We ran DFT-PBEsol on a (100)-oriented surface of MgSSe2Zn2 (Imm2) (film 9.9 angstroms in thickness) and found that its IP is 5.82 eV. When MoPt10Ta5 (Immm) is calculated with DFT-PBEsol, the ΔE_f is -0.61 eV atom⁻¹. When V(W)^{0} in A15 SiW3 (32-atom supercell) is calculated with DFT-PBEsol, the DOS near E_F (about ±0.4 eV) is 0.447 states/eV per atom. We ran PBEsol+SOC on Sn(V) (site 2 of 2) in HfMoO10V2 (Pmn21) (1-in-4 replacement) and found that its net μ_spin per cell is 1.003 μB, its largest on-site spin moment is 0.449 μB and its largest absolute orbital contribution to an atom's magnetic moment is 0.002 μB. We ran HSE06@PBE on Sn3S4Se2 (C2/m) and found that its theoretical bandgap is 1.55 eV. We ran PET-OMat-S (machine-learned potential) on V(In)^{0} (site 2 of 4) in As2In8P5Sb (Amm2) (32-atom cell, chemical potentials of the pure elements) and found that its formation energy E_f is 2.10 eV. We ran DFT-r2SCAN on a (100)-oriented surface of CMoN2Nb3 (Immm) (film 10.9 angstroms in thickness) and found that its work function is 3.34 eV. We ran DFT-HSE06 on a sheet of TiMnS4 (P2/m) (1 layer) and found that its electron affinity (EA) is 5.74 eV. We ran DFT (LDA) on LaFeAl4 (Pmma) (remark: doubtful: it includes the strain energy of another functional's geometry) and found that its ΔE_f is -0.47 eV atom⁻¹. When BCo6Pb2 (Fm-3m) is calculated with MACE-MPA-0 (machine-learned potential), the bulk modulus K is 157 GPa. We ran DFT-PBEsol on a (100)-oriented surface of Ni2SnTi2 (P42/mnm) (film 10.1 angstroms in thickness) and found that its specific surface energy is 2.14 J/m2. When Ga(Sn)^{0} in Cu2GaLaSn (P4/nmm) (30-atom cell, chemical potentials of the pure elements) is calculated with DFT-PBEsol, the formation energy E_f is 0.15 eV.